Computed values

With HSE03, we obtain for a sheet of Sb6STe8 a valence band maximum below the vacuum level of 5.07 eV. With HSE06 hybrid DFT, we obtain for a freestanding sheet of GaInSe2 (-1.5% biaxial strain in its plane) (remark: doubtful) a valence band maximum below the vacuum level of 6.60 eV. Calculations on a freestanding sheet of BiI3 with DFT (PBE) yield a valence band maximum below the vacuum level of 6.60 eV. Calculations on a sheet of Tl2S with HSE06@PBE yield a valence band maximum below the vacuum level of 5.02 eV.